monoclinic PtNa2RbF8 [No. 10]; DFT-r2SCAN; E_form: -2.22 eV/atom
orthorhombic ScLaO2Te [No. 63]; DFT-r2SCAN; E_form: -3.14 eV/atom
Sc2CrZrS6 [R3]; DFT-r2SCAN; E_form: -1.76 eV/atom
monoclinic DyNa2SbTe4 [No. 10]; r2SCAN+rVV10; E_form: -1.04 eV/atom
monoclinic copper(II) hexafluorotitanate [No. 15]; r2SCAN+U; E_form: -2.96 eV/atom
orthorhombic ZnCo5Ti6 [No. 71]; DFT-r2SCAN; E_form: -0.35 eV/atom
RbK2AgO [P4/mmm]; r2SCAN+rVV10; E_form: -0.61 eV/atom
Fe3Co7 [C2/m]; DFT-r2SCAN; E_form: -0.12 eV/atom
monoclinic Pu2CeBr8 [No. 8]; r2SCAN+U; E_form: -2.05 eV/atom
monoclinic Nb2Si2O12S [No. 9]; DFT-r2SCAN; E_form: -2.56 eV/atom
Ba4PuNb3O12 [Im-3m]; r2SCAN+U; E_form: -3.22 eV/atom
orthorhombic Ce4AsP3 [No. 47]; r2SCAN+rVV10; E_form: -1.73 eV/atom
orthorhombic RbBr·H2O [No. 51]; r2SCAN+rVV10; E_form: -1.40 eV/atom
tetragonal CaBa2O2I2 [No. 139]; r2SCAN+rVV10; E_form: -2.66 eV/atom
rhombohedral KFrBr2 [No. 166]; r2SCAN+rVV10; E_form: -1.95 eV/atom
Ca2CeVO6 [P21/c]; r2SCAN+U; E_form: -3.17 eV/atom